compound, symmetry, theory, PBEsol E_g of the non-f bands at the Hubbard-I valence [eV]
CuIr₃Tm₂, R-3m, DFT (PBEsol), 0.0
EuS₅Zr₄, P-6m2, DFT (PBEsol), 0.0
Cu₂MgSm₂, P4/mbm, DFT (PBEsol), 0.0
Eu₃O₈P₂, R-3m, DFT (PBEsol), 5.2